Computed values

asymmetric 48.6° grain boundary (2 -5 0)/(-14 -1 8) (Σ87) in L12 Al3Sc
functional: LAK + Landauer transport
remark: the same calculation in r2SCAN missed its lab check on pure metals' clean boundaries
resistance-area product: 1.91 fΩ m²
mean reflection coefficient for electrons: 52.3 %
Landauer conductance per unit cross-sectional area: 0.2744 ×10¹⁵ S/m²

the Σ37 (743)[-111] symmetric tilt grain boundary in CsCl-type NiAl
functional: r²SCAN + Landauer transport
remark: this method missed its lab check on pure metals' clean boundaries; a lower structure may exist; may depend on the cell's size
resistance-area product: 0.432 fΩ m²
mean reflection coefficient for electrons: 31.2 %
Landauer conductance per unit cross-sectional area: 0.7211 ×10¹⁵ S/m²

asymmetric 38.8° grain boundary (-8 -11 10)/(16 -5 -2) (Σ95) in fcc Rh
functional: LAK + Landauer transport
remark: the same calculation in r2SCAN missed its lab check; a lower structure may exist
resistance-area product: 0.438 fΩ m²
mean electron reflectance with the (-8 -11 10) grain as the incident side: 48.8 %
mean electron reflectance with the (16 -5 -2) grain as the incident side: 51.7 %
Landauer conductance per unit cross-sectional area: 1.148 ×10¹⁵ S/m²

3.5 B/nm² at the interface of two hcp Ru(0001) crystals, listed from the bottom up, close-packed rows parallel
functional: PBEsol + Landauer transport
remark: the same calculation in r2SCAN missed its lab check on sharp joins of pure metals; an idealized interface
resistance-area product: 0.394 fΩ m²
mean reflection coefficient for electrons: 40.0 %
Landauer conductance per unit cross-sectional area: 1.015 ×10¹⁵ S/m²